First-principles data

HISS predicts that HfPdGe2 (P4/mmm, no. 123) has a calculated band gap of 0.0 eV.
HSE06 gives Ta2WCN2 (Amm2) a calculated band gap of 0.0 eV.
In the lab, FeNbO4 (phase not stated) shows an optical gap of 2.05 eV (indirect, photoelectrolysis quantum efficiency). GW (G₀W₀@HSE06) predicts that FeNbO4 (Pnc2) (remark: not the ground state) has a calculated band gap of 3.9 eV.
DD-RSH-CAM predicts that Ca3ZnO4 (Cmmm, no. 65) (-2.4% strain applied along the [001] axis) has a calculated band gap of 6.1 eV.
HSE06 gives YRhAu2 (I4/mmm, no. 139) a calculated band gap of 0.0 eV.
HSE06 predicts that FrOsF6 (R-3m, no. 166) has a calculated band gap of 3.7 eV.
PBEsol gives V3ZnC2 (P63/mmc, no. 194) a calculated band gap of 0.0 eV.
r2SCAN predicts that Rb2Li2OBr2 (I4/mmm, no. 139) has a calculated band gap of 2.5 eV.
HSE12s gives Mg4IrCu (I422, no. 97) a calculated band gap of 0.0 eV.
evGW0@PBEsol gives Sc2S2Te (Immm, no. 71) (+1.5% (100) biaxial strain) a calculated band gap of 2.1 eV.
WC predicts that Nb2PtAl3 (Cmmm) (+1% biaxial strain in the (001) plane) has a calculated band gap of 0.0 eV.
HSE06 gives BeCd2Te3 (Cmc21, no. 36) (keeping the BeHg2Te3 lattice) a calculated band gap of 2.2 eV.
r2SCAN gives ordered Sn0.5Si0.125Ge0.375 (R3m, no. 160) a calculated band gap of 0.0 eV.
DD-RSH-CAM predicts that BaSrAsI (R3m, no. 160) (-1.6% (11-20) biaxial strain) has a calculated band gap of 2.4 eV.
WC gives TlGeGaF6 (P3, no. 143) a calculated band gap of 4.3 eV.
HISS predicts that ZrSi2CGe2 (Imm2, no. 44) has a calculated band gap of 0.0 eV.
optB88-vdW predicts that ordered CdS0.5Se0.25Te0.25 (I-4, no. 82) has a calculated band gap of 0.6 eV.
DD-r2SCANH gives lithium perrhenate (I-4, no. 82) a calculated band gap of 8.8 eV.
PBEsol predicts that MgIrGa (I4mm, no. 107) (+1% (001) biaxial strain) has a calculated band gap of 0.0 eV.
HSE06 gives Li3TaSe4 (P-43m, no. 215) (keeping the Li3VSe4 lattice) a calculated band gap of 3.5 eV.
mBJ predicts that CdHgS2 (Pmc21) (on the lattice of MgHgS2) has a calculated band gap of 1.7 eV.
M06 predicts that BaAgP (P-6m2) (-1.5% uniaxial strain along [0001]) has a calculated band gap of 1.4 eV.
HSE06 gives RbNaTe (P4/nmm, no. 129) a calculated band gap of 2.7 eV.
HISS predicts that MgBi4O8 (P-1, no. 2) ((001) biaxial strain, ε_∥ = +2%, ε_⊥ = 0) has a calculated band gap of 2.6 eV.